Calculated properties

Compound  Space group  Case  Theory  Plasma energy of the free electrons [eV]
Ga4Na  I4/mmm  -  r2SCAN, from the optical spectrum  5.62
Bi2BaLi2  I4/mmm  -  r2SCAN+rVV10, from the optical spectrum  4.41
GaZnLi  Imm2  wavelength: 300, thickness: 10  PBEsol, from the optical spectrum  6.35
Mg2Pt3ZnSn3  I-4m2  -  r2SCAN+rVV10, from the optical spectrum  7.01
TiBCl  P-3m1  wavelength: 633, thickness: 10  PBEsol, from the optical spectrum  2.81
HgNa  I4/mmm  wavelength: 800, thickness: 10  PBEsol, from the optical spectrum  6.04
NbTiCCl2  P3m1  wavelength: 633, thickness: 10  r2SCAN, from the optical spectrum  3.83
ZnTc2Zr3  P-3m1  wavelength: 633, thickness: 10  PBE, from the optical spectrum  4.04
PbPo6Te2  R-3  -  r2SCAN, from the optical spectrum  6.74
In3Sr  Pm-3m  wavelength: 532, thickness: 10  PBEsol, from the optical spectrum  6.70
Sn2NaAs2  R-3m  -  r2SCAN+rVV10, from the optical spectrum  2.74
HgCa2Ba2  I4/mmm  -  r2SCAN, from the optical spectrum  2.77
NiCaAs  P6_3/mmc  wavelength: 633, thickness: 10  PBEsol, from the optical spectrum  4.58
AgLi4H3  R-3m  wavelength: 633, thickness: 10  r2SCAN, from the optical spectrum  4.40
Pt2GaAl3  Pn-3m  -  r2SCAN+rVV10, from the optical spectrum  7.98
LuSi  Cmcm  -  r2SCAN, from the optical spectrum  4.25
Sc2NiCu  Fm-3m  wavelength: 800, thickness: 10  PBE, from the optical spectrum  5.37
Sn4CaLi  P4/mmm  -  r2SCAN, from the optical spectrum  6.10
YBiTe4  P4/nmm  -  r2SCAN+rVV10, from the optical spectrum  6.49
In2Pd2Sr  I4/mmm  wavelength: 633, thickness: 10  PBEsol, from the optical spectrum  5.07
Li5Pt3Sb3  P63/mmc  -  r2SCAN, from the optical spectrum  5.02
Th3CSb  Cmcm  -  r2SCAN, from the optical spectrum  2.83
Na2TiNiH6  P4/mmm  -  r2SCAN+rVV10, from the optical spectrum  3.80